DFT results

According to PBE, niobium mononitride [Fm-3m] has a formation enthalpy of -1.0 eV/atom. Experimentally, NbN (phase not stated) has a formation enthalpy of -246.86 kJ/mol (298 K).

At the r²SCAN level, Cd4STe2Se [Pmm2] shows a formation enthalpy of -0.6 eV/atom.

According to PBEsol, C1 Ge1 Pb8 [Imm2] (remark: doubtful: it includes the strain energy of another functional's geometry) has a formation enthalpy of 0.7 eV/atom.

At the r²SCAN level, Ca1 Cd1 Mg2 S4 [Cm] shows a formation enthalpy of -1.5 eV/atom.

According to PBE, In1 N3 Sc1 Y1 [Imm2] (remark: doubtful: it includes the strain energy of another functional's geometry) has a formation enthalpy of -1.1 eV/atom.

According to MS2, Nb1 O5 Ta1 [Pmn2_1] (remark: doubtful: it includes the strain energy of another functional's geometry) has a formation enthalpy of -2.8 eV/atom.

At the PBE+U level, F4 Fe1 Hg1 [I4/mcm] shows a formation enthalpy of -2.1 eV/atom.

At the PBE level, As2 Ga4 P1 Sb1 [Amm2] shows a formation enthalpy of -0.3 eV/atom.

At the PET-OMat-S (machine-learned potential) level, Al1 N6 Sc2 Y3 [P2/m] shows a formation enthalpy of -1.6 eV/atom.

At the PBE level, Au6 In1 Sn1 [P4/mmm] shows a formation enthalpy of -0.1 eV/atom.

At the RPBE level, O4 V1 W1 [Pnc2] (remark: doubtful) shows a formation enthalpy of -2.0 eV/atom.

At the PBE level, Pb2ZrNbO6 [Fm-3m] (remark: doubtful: it includes the strain energy of another functional's geometry) shows a formation enthalpy of -2.2 eV/atom.

At the r²SCAN level, B2 Ge1 O6 Pb1 [R-3] (remark: doubtful: it includes the strain energy of another functional's geometry) shows a formation enthalpy of -2.1 eV/atom.

At the PBEsol level, Ba2 O6 Sn1 Ti1 [Fm-3m] shows a formation enthalpy of -2.8 eV/atom.

At the PBEsol level, Ba1 Ga2 O6 Zr1 [P4/mmm] shows a formation enthalpy of -2.3 eV/atom.

At the PBE+U level, Cr1 Cs1 F4 [P-62m] shows a formation enthalpy of -3.1 eV/atom.